{"compound": "BiO2S2Sb", "space_group": "No. 63", "method": "WC", "remark": "doubtful: it includes the strain energy of another functional's geometry", "energy of mixing from BiSO and SbSO in the I4/mmm structure [meV/atom]": -8.203}
{"compound": "BiO4S4Sb3", "space_group": "No. 38", "method": "HSE06", "remark": "doubtful: the cell and its end members may not have kept one structure", "energy of mixing from BiSO and SbSO in the I4/mmm structure [meV/atom]": -7.796}